DFT results

We ran PET-OMAD-S+D3(BJ) (machine-learned potential) on Ga1 In2 Se2 Te1 [P3m1, #156] and found that its ΔH$_f$ is -0.35 eV per atom.
We ran DFT (PBEsol) on Be2 S1 Te3 Zn2 [Cm, #8] and found that its ΔH$_f$ is -0.45 eV per atom.
We ran DFT (LDA) on Cd1 O4 Rb2 Zr1 [I-4, #82] and found that its ΔH$_f$ is -2.24 eV per atom.
When Br3 Cl1 Ge2 Y4 [Cm, #8] is calculated with r²SCAN+D3(BJ), the ΔH$_f$ is -1.87 eV per atom.
When In1 Mg1 Pd1 Sc1 [F-43m, #216] is calculated with DFT (PBEsol), the ΔH$_f$ is -0.56 eV per atom.
When As1 Ru1 Ta1 [F-43m, #216] is calculated with DFT (r2SCAN), the ΔH$_f$ is -0.52 eV per atom.
When Al2 Pt1 Y1 Zn1 [I4mm, #107] is calculated with DFT (r2SCAN), the ΔH$_f$ is -0.85 eV per atom.
We ran DFT (r2SCAN) on Mg2AlGa3O8 [Cm] and found that its ΔH$_f$ is -2.49 eV per atom.
We ran DFT (PBEsol) on Nb1 S4 W2 [C2/m, #12] and found that its ΔH$_f$ is -0.76 eV per atom.
We ran r²SCAN+D3(BJ) on Al3 Ga1 Ge1 Sb2 Te1 [Cm, #8] and found that its ΔH$_f$ is -0.23 eV per atom.
When Bi3 Br1 O4 [P4/mmm, #123] is calculated with r²SCAN+D4, the ΔH$_f$ is -1.37 eV per atom.
We ran DFT (r2SCAN) on Mg6GaSn [P4/mmm] and found that its ΔH$_f$ is -0.11 eV per atom.
When Hf1 N3 Nb1 Ti1 [I4mm, #107] is calculated with MACE-MPA-0 (machine-learned potential), the ΔH$_f$ is -1.52 eV per atom.
We ran PET-OMAD-S (machine-learned potential) on P4 Sc3 Y1 [Pm-3m, #221] and found that its ΔH$_f$ is -1.55 eV per atom.
When Cd2 Ge1 Si1 Sr2 [P4mm, #99] is calculated with DFT (LDA), the ΔH$_f$ is -0.51 eV per atom.
We ran DFT (LDA) on I6 In1 Na2 Sb1 [R3, #146] and found that its ΔH$_f$ is -1.22 eV per atom.
When Al2 In4 N3 P3 [C222, #21] is calculated with MACE-MPA-0 (machine-learned potential), the ΔH$_f$ is -0.25 eV per atom.
We ran PET-MAD-S 1.6 (machine-learned potential) on Cd2 Hg2 S3 Se1 [C2, #5] and found that its ΔH$_f$ is -0.52 eV per atom.
We ran DFT (r2SCAN) on chalcopyrite ZnSiN$_2$ and found that its ΔH$_f$ is -1.00 eV per atom.
We ran DFT (r2SCAN) on K3 S4 W1 [I-43m, #217] and found that its ΔH$_f$ is -1.14 eV per atom.
We ran DFT (LDA) on Cr2Tl [I4/mmm] and found that its ΔH$_f$ is 0.55 eV per atom.
We ran MACE-MPA-0+D3(BJ) (machine-learned potential) on K1 Li1 Mg1 S2 [I-4m2, #119] and found that its ΔH$_f$ is -1.47 eV per atom.
We ran DFT (LDA) on Al1 In1 Sc1 Zr1 [I4/mmm, #139] (remark: doubtful: it includes the strain energy of another functional's geometry) and found that its ΔH$_f$ is -0.45 eV per atom.
We ran PET-OMAD-S (machine-learned potential) on As1 C2 Ge1 Zr4 [P-6m2, #187] and found that its ΔH$_f$ is -1.00 eV per atom.
When Ag1 S3 Sc1 Sr1 [Cmcm, #63] is calculated with DFT (PBEsol), the ΔH$_f$ is -1.56 eV per atom.
When Al7 Ge1 Sr2 [P-4m2, #115] is calculated with SevenNet-0 (machine-learned potential), the ΔH$_f$ is -0.26 eV per atom.
When Si1 Ta1 [I4$_1$md, #109] is calculated with DFT (PBEsol), the ΔH$_f$ is -0.18 eV per atom.
When InAl3AsP3 [Amm2] is calculated with DFT (PBEsol), the ΔH$_f$ is -0.43 eV per atom.
When C2 Sb1 Si1 Zr4 [P-6m2, #187] is calculated with DFT (r2SCAN), the ΔH$_f$ is -0.89 eV per atom.
We ran N12 on PtAuNi2Si2 [P3m1] and found that its ΔH$_f$ is -0.42 eV per atom.
We ran DFT (r2SCAN) on LiCa4B3N6 [Im-3m] and found that its ΔH$_f$ is -1.34 eV per atom.
When Ge3ScGaTe6 [R3m] is calculated with hybrid DFT (HSE06) (remark: doubtful: it includes the strain energy of another functional's geometry), the ΔH$_f$ is -0.39 eV per atom.